Simulation summary

compound & space group & system & theory & remark & result & measured \\
\hline
Nb5B6 & Cmmm & (010) surface & the study of adsorption in HSE06 (starting from r²SCAN's structures) & on one of two sides that nearly tie & adsorption energy of H by HSE06 -1.28 eV & - \\
Zr$_4$NbGa$_3$ & I4/mcm, No. 140 & - & r2SCAN & - & shear modulus 56 GPa; Young's modulus 146 GPa & - \\
Ba$_4$GaSbO$_8$ & Cmmm, No. 65 & - & the study of doping limits (r²SCAN, against HSE06's band edges) & - & n-type doping limit below the conduction-band bottom 0.92 eV; p-type doping limit above the valence-band top 1.51 eV & - \\
CaNi$_2$P$_2$ & I4/mmm, No. 139 & - & r²SCAN+rVV10 & - & net magnetic moment 0.00 μB per atom & - \\
Cs$_{12}$KAu$_4$ & Im$\bar{3}$, No. 204 & - & r2SCAN & - & shear modulus 1 GPa; Young's modulus 4 GPa & - \\
HoTiGe & P4/nmm & - & r2SCAN & - & elongation of the equilibrium shape 1; flatness of the equilibrium shape 1.63; share of the equilibrium shape on its main form of face 49.3 %; mean surface energy of the equilibrium shape 1.22 J/m²; formation energy of a 5 nm particle -0.596 eV per atom; sphericity of the equilibrium shape 0.87 & - \\
TiW & Cmmm, No. 65 & - & r2SCAN & - & shear modulus 56 GPa; Young's modulus 154 GPa & - \\
LiBeBO$_3$ & P$\bar{1}$, No. 2 & - & r²SCAN+rVV10 & - & electrons' distance to the next band at their edge 0.67 eV; holes' least distance to the next band, among the states near their edge 0.13 eV; hole mass in the lightest direction 2.67 mₑ; hole mass in the heaviest direction 15.22 mₑ; distance from the holes' edge to the other spin's 0.00 eV; holes' distance to the next band at their edge 0.41 eV & - \\
Ba$_2$CuO$_3$ & Immm, No. 71 & - & r²SCAN+U & - & calculated band gap 1.46 eV & - \\
Zr2O & Pbcn & (010) surface & r2SCAN & - & work function 3.17 eV & - \\
Ag$_7$Sn & Fm$\bar{3}$m, No. 225 & - & r²SCAN+rVV10 & - & formation energy 0.00 eV per atom & - \\
Ti3P & P42/n & - & r2SCAN & - & density 4.72 g/cm³; energy above competing phases -53 meV/atom; cohesive energy 5.29 eV/atom; states at Fermi level 0.61 per eV per atom & density = 4.64 g/cm³ (X-ray) \\